BaSrAu (P2/m) | rVV10 (remark: doubtful: it includes the strain energy of another functional's geometry) | energy of mixing ΔE_mix (reference states: Ba₂Au and Sr₂Au, both in space group P3̄m1) 2.539 meV per atom